Simulation summary

Task: estimate the r²SCAN result for PrPtSb in P63mc.
Answer: resistivity × MFP, worst axis 82.6 ×10⁻¹⁶ Ω m²